Simulation summary

| compound | symmetry | case | method | remark | result |
|---|---|---|---|---|---|
| zinc oxide | P4₂/mnm | +0.5% equibiaxial strain in (001) | PET-OMAD-S (machine-learned potential) | - | E(ε) − E(0) 0.252 meV atom⁻¹; mean in-plane normal stress in the tension-positive convention 0.657 GPa |
| zinc-blende cadmium selenide | F4̄3m | uniaxially strained by +3% along [001] | PET-OMat-S (machine-learned potential) | - | E(ε) − E(0) 2.321 meV atom⁻¹; σ (uniaxial, tension positive) 0.850 GPa |
| Ni₄As₃Bi | Pmm2 | uniaxially strained by -0.5% along [100] | MACE-MPA-0 (machine-learned potential) | - | E(ε) − E(0) 0.151 meV atom⁻¹; σ (uniaxial, tension positive) -0.598 GPa |
| InGaSeTe | R3m | +1.5% biaxial strain in the (0001) plane | PBE+D3(BJ) | - | E(ε) − E(0) 2.760 meV atom⁻¹; mean in-plane normal stress in the tension-positive convention 1.025 GPa |
| LaCeBr₆ | P6̄ | uniaxially strained by -1.5% along [0001] | MACE-MPA-0 (machine-learned potential) | - | E(ε) − E(0) 0.590 meV atom⁻¹; σ (uniaxial, tension positive) -0.395 GPa |
| W₂TiVO₈ | Immm | +2.4% (001) biaxial strain, out-of-plane dimension fixed | PET-OMat-S (machine-learned potential) | not the ground state; doubtful: it relaxed to a cell whose proportions differ from the given one's by over 8% | E(ε) − E(0) 21.16 meV atom⁻¹; mean in-plane normal stress in the tension-positive convention 11.43 GPa |
| cubic double perovskite BYNO | - | [111] axis strained by -4.5%, remaining dimensions unchanged | DFT-PBEsol | doubtful | E(ε) − E(0) 24.34 meV atom⁻¹ |
| ordered AlP₀.₇₅As₀.₂₅ | Pm | -1.5% equibiaxial strain in (100) | DFT-PBEsol | - | E(ε) − E(0) 4.951 meV atom⁻¹; mean in-plane normal stress in the tension-positive convention -2.491 GPa |
| CuCrTe₂ | P4̄m2 | uniaxially strained by +2% along [100] | SevenNet-0 (machine-learned potential) | - | E(ε) − E(0) 1.254 meV atom⁻¹; σ (uniaxial, tension positive) 0.735 GPa |
| ordered GeS₀.₅Te₀.₅ | R3m | +0.5% equibiaxial strain in (101̄0) | MACE-MPA-0 (machine-learned potential) | - | E(ε) − E(0) 0.139 meV atom⁻¹; mean in-plane normal stress in the tension-positive convention 0.201 GPa |
| Au₄Ag₅Sn₃ | P3m1 | +1.2% equibiaxial strain in (0001) | PET-OMat-S (machine-learned potential) | - | E(ε) − E(0) 1.887 meV atom⁻¹; mean in-plane normal stress in the tension-positive convention 1.265 GPa |
| Au4Li | R-3m | -1.5% biaxial strain in the (0001) plane, other dimensions held | SevenNet-l3i5 (machine-learned potential) | - | E(ε) − E(0) 7.599 meV atom⁻¹; mean in-plane normal stress in the tension-positive convention -4.958 GPa |
| Na₂HgO₂ | I4/mmm | +2.4% equibiaxial strain in (001) | DFT-PBE | - | E(ε) − E(0) 3.642 meV atom⁻¹; mean in-plane normal stress in the tension-positive convention 1.611 GPa |
| Ga₂AlAs₃ | P3m1 | +1.2% equibiaxial strain in (0001) | PET-MAD-S 1.6 (machine-learned potential) | - | E(ε) − E(0) 3.253 meV atom⁻¹; mean in-plane normal stress in the tension-positive convention 1.826 GPa |
| ordered ZnGa₀.₅Al₁.₅O₄ | Cm | -1.5% equibiaxial strain in (001) | DFT-PBE | - | E(ε) − E(0) 3.687 meV atom⁻¹; mean in-plane normal stress in the tension-positive convention -3.615 GPa |
| 19H-silicon carbide | P3m1 | +1.5% equibiaxial strain in (0001) | non-SCC DFTB (tight binding) | - | E(ε) − E(0) 7.202 meV atom⁻¹; mean in-plane normal stress in the tension-positive convention 6.826 GPa |